Calculated properties

PW91 run on ScTiN2 in R-3m, neutral Sc vacancy (V_Sc), 28-atom simulation cell finished: N(E) within ~0.4 eV of EF = 0.237 states/eV per atom
PBE+D3(BJ) run on Hf4S2Se3Te3 in P3m1, P incorporated on the Se sublattice (P_Se) (site 1 of 3), substitution level 1/9 finished: N(E) within ~0.4 eV of EF = 0.219 states/eV per atom